transition-state theory on HSE06-D3(BJ)//r2SCAN+rVV10 gives the reaction O-H* + HfCl4 → O-HfCl3* + HCl at a full inhibitor layer of p-toluidine (bound by toluidine + OH* → C7H8N* + H2O; 4.2 per nm²) on non-crystalline HfO$_2$ with 6.7 surface OH groups per square nanometer (1.19 nm² cell, gas at 10 Pa) (remark: not checked against measurements; an unconfirmed saddle; one patch of a glass that a learned potential made; other bonds change too; with estimated vibrations) a log10 of the net turnover frequency in s⁻¹ at 150 °C, neglecting competing reactions of -13.7, a log10 of the net turnover frequency in s⁻¹ at 250 °C, neglecting competing reactions of -11.3 and a log10 of the net turnover frequency in s⁻¹ at 350 °C, neglecting competing reactions of -9.7.
transition-state theory on r2SCAN+rVV10 predicts that the reaction O-[C5H10F3Si]* + MoCl5 → O-MoCl4* + [C5H10F3Si]Cl at a full inhibitor layer of (dimethylamino)dimethyl(3,3,3-trifluoropropyl)silane (bound by SiMe2(C2H4CF3)(NMe2) + H* → SiC5H10F3* + C2H7N; 2.1 per nm²), less one molecule per cell, on non-crystalline SiO$_2$ with 4.1 surface OH groups per square nanometer (1.45 nm² cell, gas at 10 Pa) (remark: not checked against measurements; one patch of a glass that a learned potential made; the slab has a lower form; with estimated vibrations) has a log10 of the net turnover frequency in s⁻¹ at 250 °C, neglecting competing reactions of -14.6, a log10 of the net turnover frequency in s⁻¹ at 400 °C, neglecting competing reactions of -11.6 and a log10 of the net turnover frequency in s⁻¹ at 550 °C, neglecting competing reactions of -9.6.
transition-state theory on rev-vdW-DF2//r2SCAN+rVV10 predicts that the reaction MoO2Cl2 → MoO2Cl* + Cl* at a full inhibitor layer of iodoethane (bound by EtI → C2H5* + I*; 1.7 per nm²) on TiN (100), bare (1.78 nm² cell, gas at 10 Pa) (remark: not checked against measurements; with estimated vibrations) has an activation energy of the reaction from the adsorbed state, from the local Arrhenius slope at 400 °C of 0.55 eV, a log10[k(400 °C)/s⁻¹] for the adsorbed precursor state reacting of 9.1, a log10 of the back-reaction rate constant in s⁻¹ at 400 °C of 10.4 and a log10 of forward reaction events per site per second at 400 °C, disregarding the reverse reaction of 4.2.
rev-vdW-DF2//r2SCAN+rVV10 predicts that ZrCl4 adsorbed on a full inhibitor layer of butanethiol (bound by BuSH → C4H9S* + ½ H2; 6.1 per nm²), less one molecule per cell, on bare W(110) slab (1.48 nm² cell) (remark: not checked against measurements; it binds more strongly between the inhibitors; the reference layer relaxed to a lower form) has a molecular ΔE$_{ads}$ (negative for binding) of -0.40 eV.
r2SCAN+rVV10 predicts that the reaction CoCp2 → C10H9Co* + H* (by C-H scission; CoCp2 = bis(cyclopentadienyl)cobalt) at a full inhibitor layer of acetylacetone (enol) (bound by Hacac → C5H7O2* + ½ H2; 2.5 per nm²) on bare Ru(0001) slab (1.57 nm² cell) (remark: an unconfirmed saddle; the inhibitors move aside, over an unknown barrier) has a reacting C-H distance at the transition state of 1.48 Å, a reacting H-Ru distance at the transition state of 3.15 Å and a reacting C-Ru distance at the transition state of 2.07 Å.
transition-state theory on optB88-vdW//r2SCAN+rVV10 predicts that the reaction [C6H5O]* + HfCl4 → Cl* + [C6H5O]HfCl3 at a full inhibitor layer of phenol (bound by phenol → C6H5O* + ½ H2; 4.7 per nm²) on bare Cu(111) (1.48 nm² cell, gas at 10 Pa) (remark: not checked against measurements; a lower path may exist; from a constrained structure, not a true saddle; the top may be a constrained point on the way into the layer; with estimated vibrations) has a log10 of the net turnover frequency in s⁻¹ at 150 °C, neglecting competing reactions of -6.2, a log10 of the net turnover frequency in s⁻¹ at 250 °C, neglecting competing reactions of -4.9 and a log10 of the net turnover frequency in s⁻¹ at 350 °C, neglecting competing reactions of -4.0.
transition-state theory on r2SCAN+rVV10 gives the reaction [C6H12BO2]* + MoCl5 → Cl* + [C6H12BO2]MoCl4* at a full inhibitor layer of pinacolborane (bound by HBpin → BC6H12O2* + ½ H2; 2.6 per nm²) on bare Mo(110) slab (1.54 nm² cell, gas at 10 Pa) (remark: not checked against measurements; each molecule is taken to wait as the bound ion; from a constrained structure, not a true saddle; the top is only an upper limit; the top may be a constrained point on the way into the layer; with estimated vibrations) a log10 of the back-reaction rate constant in s⁻¹ at 400 °C of 0.2 and a log10 γ (γ = reaction probability per collision) at 400 °C of 0.0.